Calculated properties

Crystal, Symmetry, Case, Theory, Remark, Result
Ge5SSe2Te2, R-3m, under 1 GPa, AM05, doubtful: the gap is so narrow that the bands may be crossed or inverted, computed band gap 0.02 eV
inverse perovskite Sc3InN, -, [001] axis strained uniaxially by +1%, AM05, -, density of states within about 0.2 eV of the Fermi level 0.491 states/eV per atom
HfTiNi, Pnma, -, HSE06, -, lowest optical phonon at the zone centre (negative if imaginary) 78.29 cm⁻¹
O, P41212, at 6 GPa, r2SCAN+D3(BJ), -, net moment 1.00 μB per atom
GaB3N2P2, -, "nanosheet, in-plane uniaxial ε = -1%, ⊥ shortest lattice translation", HSE06, doubtful, ionization potential 5.83 eV
MnPt3Ni4, P4/mmm, "(001)-plane biaxial strain: +1%, cell clamped out of plane", PBEsol, not the ground state, mean distance to the nearest neighbour 2.568 Å; shortest distance from Pt to its first shell of neighbours 2.608 Å; longest distance from Pt to its first shell of neighbours 2.712 Å
Ga2CuGeO5, P3m1, -, BEEF-vdW, "doubtful: the cells may be in different spin or electronic states, so their differences needn't come from the stated change", density of states within about 0.2 eV of the Fermi level 0.391 states/eV per atom
Ir6GaAl5, Cmmm, -, SevenNet-0 (machine-learned potential), -, shear modulus (Hill average) 30.05 GPa; Young's modulus (Hill average) 86.50 GPa; Poisson's ratio (Hill average) 0.439; longitudinal speed of sound in a polycrystal 4.513 km/s; transverse speed of sound in a polycrystal 1.489 km/s; elastic Debye temperature 210.0 K